Computed values

DFT-PBEsol run on Be4Zn6SeS3Te6 (Pm) (remark: doubtful: it includes the strain energy of another functional's geometry) finished: mixing energy relative to Be2Zn3Se2Te3 and Be2Zn3S2Te3 in the Cm structure = -3.330 meV atom⁻¹